Calculated properties

compound & space group & system & method & remark & result & lab value \\
\hline
rock-salt TiN & No. 225 & - & linear response in r2SCAN & - & total EPC strength 0.75 & - \\
rhombohedral Ca$_{3}$Al$_{2}$O$_{6}$ & No. 166 & - & r2SCAN+rVV10 with independent particles and HSE06's gap & - & Abbe's number 43.6; variation of the optical absorption onset with polarisation 0.27 eV; ion-clamped dielectric constant within the independent-particle approximation (IPA) 2.93; photovoltaic efficiency limit for an absorber thickness of 500 nm 0.0 %; abs. coeff. (589 nm) 0.00 per μm & - \\
HgCd4Te5 & I-4 & - & DD-RSH-CAM with spin-orbit coupling & - & offset of the lowest direct gap above the band gap calculated with DD-RSH-CAM 0.00 eV & - \\
orthorhombic BaFe$_{2}$O$_{4}$ & No. 36 & - & harmonic phonons (r2SCAN, with PBEsol+U's Born charges) & - & lowest zone-center optical phonon frequency from r2SCAN (imaginary modes shown as negative) 65 cm^-1; ω$_{max}$(Γ) (r2SCAN, no LO-TO splitting) 759 cm^-1; lowest r2SCAN phonon frequency at zone-boundary points q = G/2 (negative if imaginary) 42 cm^-1; r2SCAN most negative phonon frequency (0 if no imaginary modes) 0 cm^-1; r²SCAN maximum phonon frequency ω$_{max}$ 773 cm^-1; first moment of the normalized r2SCAN phonon density of states 316 cm^-1 & - \\
tetragonal MgMnGa$_{4}$Se$_{8}$ & No. 81 & - & r2SCAN+rVV10 & - & E$_{f}$ -0.8 eV atom⁻¹ & - \\
A15 Nb$_{3}$Sn & No. 223 & gap: HSE06, wavelength: 193, period: 100, width: 30, height: 150 & PBEsol, with independent particles & - & film refractive index at 193 nm 1.66; extinction coefficient κ of the film at a wavelength of 193 nm 2.50 & - \\
monoclinic La$_{5}$B$_{2}$N$_{6}$ & No. 12 & - & r2SCAN+rVV10, with independent particles & - & extinction coefficient κ of the film at a wavelength of 365 nm 0.82; film refractive index at 365 nm 2.78 & - \\
Sc5Se4S & R-3m & - & r2SCAN & - & K$_{0}$ 92 GPa & - \\
monoclinic MgGaF$_{5}$ & No. 15 & - & r2SCAN & - & E$_{f}$ -3.2 eV atom⁻¹ & - \\
orthorhombic ZrTi$_{2}$Bi & No. 63 & - & r2SCAN+rVV10 & - & atomic volume 21 A^3/atom & - \\
rhombohedral Hf$_{2}$VIr$_{3}$ & No. 166 & - & r2SCAN & - & magnetic moment per atom 0.0 μB per atom & - \\
Sr2Bi2Te5 & P-3m1 & - & r2SCAN+rVV10 & - & rigidity modulus 20 GPa; Young's modulus of elasticity 49 GPa & - \\
akimotoite (MgSiO3) & R-3 & - & r2SCAN & - & mass density 3.81 g/cm^3; decomposition energy ΔE$_{d}$ (compound minus competing phases) 111 meV/atom; energy of cohesion 5.92 eV atom⁻¹ & density = 3.8 g/cm³ (ilmenite, 298 K) \\
tetragonal LiMgBN$_{2}$ & No. 119 & - & HSE06 & - & calculated band gap 3.8 eV & - \\
tetragonal Ni$_{6}$SbTe$_{2}$ & No. 119 & - & r2SCAN+rVV10 & - & K$_{0}$ 124 GPa & - \\
orthorhombic Hg$_{5}$O$_{4}$Br$_{2}$ & No. 72 & - & r2SCAN & - & calculated band gap 0.4 eV & - \\
tetragonal Ag$_{2}$BeSnTe$_{4}$ & No. 82 & temperature: 300 & Boltzmann equation in r2SCAN & - & r²SCAN-calculated mean κ$_{ph}$ at room temperature 1.76 W/(m K); lattice contribution to the thermal conductivity along the least conducting axis at room temperature, calculated by solving the BTE with the r²SCAN functional 1.67 W/(m K); highest-to-lowest directional ratio of lattice thermal conductivity κ$_{l}$ at room temperature obtained by solving the BTE with r2SCAN force constants 1.08; mean relative phonon linewidth at room temperature (BTE, r2SCAN) 2.94 %; r2SCAN BTE coherent share of κ$_{lat}$ at room temperature 4.25 % & - \\
monoclinic RbCuBr$_{2}$ & No. 15 & (021) facet & r2SCAN+rVV10 & - & γ$_{surf}$ 0.3 J/m² & - \\
cubic Ti$_{4}$Co$_{7}$Si$_{6}$ & No. 229 & - & r2SCAN & - & magnetic moment per atom 0.0 μB per atom & - \\
Cu5O2(AsO4)2 & P-1 & - & Boltzmann equation in r2SCAN+U & without scattering by spins & ratio of maximum to minimum directional lattice thermal conductivity at room temperature from the Boltzmann transport equation with r2SCAN+U 2.70; r2SCAN+U BTE phonon thermal conductivity κ$_{ph}$ in the direction of poorest heat conduction at room temperature 1.53 W/(m K); average lattice thermal conductivity at room temperature from the Boltzmann transport equation with r2SCAN+U 2.77 W/(m K) & - \\
monoclinic Sr$_{2}$GeO$_{4}$ & No. 14 & - & an independent-particle absorption spectrum (r2SCAN, shifted to HSE06's gap) & - & calculated energy of the absorption threshold above the fundamental gap 0.35 eV; birefringence Δn at 589 nm 0.025; n(589 nm) 1.78 & - \\
cubic ScNi$_{4}$Sn & No. 216 & - & Meep, on r2SCAN & - & wire-grid polarizer extinction ratio at 365 nm 28.9 dB; wire-grid transmittance T at λ = 365 nm 67 % & - \\
wurtzite-derived Mg$_{2}$PN$_{3}$ & - & - & Boltzmann equation in r2SCAN & - & r2SCAN BTE coherent share of κ$_{lat}$ at room temperature 1.50 %; highest-to-lowest directional ratio of lattice thermal conductivity κ$_{l}$ at room temperature obtained by solving the BTE with r2SCAN force constants 1.38; lowest directional κ$_{L}$ at room temperature (r2SCAN) 22.2 W/(m K); mean relative phonon linewidth at room temperature (BTE, r2SCAN) 0.90 %; lattice thermal conductivity (κ$_{xx}$ + κ$_{yy}$ + κ$_{zz}$)/3 at room temperature (r2SCAN, BTE) 26.99 W/(m K) & - \\
hexagonal SrMg$_{2}$Cu$_{9}$ & No. 194 & - & r2SCAN & - & average interband ε$_{2}$ from 800 to 2500 nm 53.6; average C$_{abs}$/V of a small sphere in water (λ = 700–1350 nm) 2.3 μm² per μm³; average C$_{abs}$/V of a small sphere in water (λ = 400–700 nm) 23.0 μm² per μm³ & - \\
monoclinic Ni$_{5}$Ru$_{2}$ & No. 15 & (010) facet & r2SCAN & - & γ$_{surf}$ 2.3 J/m² & - \\
rhombohedral Pd$_{3}$Ge$_{4}$ & No. 166 & (10$\bar{1}$1) facet & PBEsol & - & E$_{vac}$ − E$_{F}$ 4.6 eV & - \\
Ba3Si4P6 & P21/m & - & r2SCAN+rVV10 & - & magnetic moment per atom 0.0 μB per atom & - \\
orthorhombic Ba$_{2}$In$_{2}$O$_{5}$ & - & - & derived from AMSET without the carriers' screening of phonons (r2SCAN's bands fitted to HSE06's, with spin-orbit coupling), and from the phonons' Boltzmann equation (r2SCAN) & - & peak p-type ZT at 900 K with the lattice thermal conductivity scaled from 300 K 0.173 & - \\
tetragonal Mn$_{4}$RuAl$_{5}$ & No. 83 & - & r2SCAN & - & K$_{0}$ 109 GPa & - \\
wurtzite BP & P63mc & - & r2SCAN & - & E$_{f}$ -0.5 eV atom⁻¹ & BP (phase not stated): formation enthalpy = -0.598 eV/atom (298 K, crystalline, fluorine bomb calorimetry) \\
rhombohedral Y$_{3}$O & No. 167 & - & r2SCAN+rVV10 & - & K$_{0}$ 73 GPa & - \\
cubic La$_{2}$Sn$_{2}$O$_{7}$ & No. 227 & temperature: 300, mass of: La, mass: 175.0 & Boltzmann equation in PET-MAD, on a structure that the potential relaxed and DFT didn't, with La's mass set to 175 & - & wave-like tunneling fraction of κ$_{L}$ at room temperature from the Boltzmann transport equation with a machine learning potential and one element's atomic mass altered 8.81 %; four-phonon scattering fraction for heat-carrying phonons at room temperature (BTE, MLIP, one element's mass changed) 10.1 %; phonon mean free path at 50% cumulative lattice thermal conductivity at room temperature (BTE, machine-learning potential, one element's mass changed) 35.7 nm; κ$_{lat}$(300 K) along the a axis from the BTE with MLIP force constants and mass substitution on one element 5.31 W/(m K); κ$_{ph}$,b (300 K, BTE with an ML potential, modified mass for one atomic species) 5.31 W/(m K); phonon thermal conductivity in the c direction at room temperature from the Boltzmann transport equation using a machine-learned interatomic potential, with one element's mass altered 5.31 W/(m K) & - \\